formula, space group, method, formation energy [eV/atom]
Ca3Ga2O6, I4/mmm, DFT-LDA, -2.72
orthorhombic Hg₃SSeTe, "Imm2, no. 44", revTPSS, -0.10